Calculated properties

| Crystal | Space group | System | Method | Remark | Result |
|---|---|---|---|---|---|
| TiAlNb$_{2}$C$_{4}$ | C2/m, #12 | (010) face, t$_{film}$ = 4.6 Å | DFT (PBEsol) | - | E$_{vac}$ − E$_{F}$ 4.33 eV |
| SrCaAuSi$_{3}$ | Fmmm, #69 | As-for-Si substitution (site 1 of 2), 1-in-12 replacement | r2SCAN+SOC | - | DOS near E$_{F}$ (about ±0.4 eV) 0.226 states/eV per atom |
| ZrPd2In | P4/mmm | - | DFT (LDA) | doubtful: it includes the strain energy of another functional's geometry | formation energy per atom -0.61 eV per atom |
| η-AuSn$_{4}$ | Ccce, #68 | (010) face, t$_{film}$ = 11.7 Å | hybrid DFT (HSE06) | doubtful: it includes the strain energy of another functional's geometry | surface energy γ 0.41 J m⁻² |
| BaCa4Zn | P4/mmm | (110) surface, 8.1 Å film | hybrid DFT (HSE06) | doubtful | DOS near E$_{F}$ (about ±0.2 eV) 0.949 states/eV per atom |
| InGa$_{2}$Te$_{2}$Se | Cm, #8 | - | rev-vdW-DF2 | - | conduction-band effective mass 0.16 m_e |
| In$_{4}$Al$_{4}$P$_{3}$As$_{5}$ | Cm, #8 | Mg-for-In substitution (site 2 of 4), 1-in-8 replacement | DFT (PBEsol) | - | substitutional energy 0.02 eV |
| In$_{4}$As$_{3}$Sb | I-42m, #121 | Si-for-As substitution (site 2 of 2), 1-in-12 replacement | DFT (PBEsol) | - | substitutional energy 1.30 eV |
| titanite-type CaGe$_{2}$O$_{5}$ | C2/c, #15 | Zn-for-Ge substitution (6-fold site), 1-in-8 replacement | DFT (PBEsol) | - | total spin moment m$_{s}$ of the cell 2 μ_B; maximum local spin moment 0.384 μ_B |
| Pd$_{6}$AuSn$_{12}$ | R-3, #148 | - | hybrid DFT (HSE06) | doubtful | DOS near E$_{F}$ (about ±0.4 eV) 0.424 states/eV per atom |
| Rh$_{3}$BSn | P4/mbm, #127 | (101) face, t$_{film}$ = 10.2 Å | BEEF-vdW | - | DOS near E$_{F}$ (about ±0.2 eV) 0.514 states/eV per atom |
| HfRuPdGa | I-4m2, #119 | (100) face, t$_{film}$ = 6.3 Å | DFT (r2SCAN) | - | E$_{vac}$ − E$_{F}$ 4.23 eV |
| stishovite (silica) | - | neutral O self-interstitial, oxygen-rich, 24 atoms/cell | MACE-MPA-0 (machine-learned potential) | - | formation enthalpy 5.37 eV |
| SrMnGe | P4/nmm, #129 | (100) face, t$_{film}$ = 7.9 Å | HSE12 | - | magnetic moment per atom 1.23 μ_B/atom |
| HfCl2Br2 | P2/c | S substituting for Br, 1 in 12 | DFT (PBEsol) | - | calculated largest spacing between adjacent energy levels near the Fermi level 2.323 eV; calculated HOMO-LUMO energy gap ΔE$_{HL}$ 0.450 eV |
| Ba$_{2}$CaB$_{2}$Se$_{2}$S$_{4}$ | P-1, #2 | - | PET-OMAD-S (machine-learned potential) | - | shear sound speed (polycrystalline) 2.112 km/s; Debye temperature from elastic constants 242.2 K |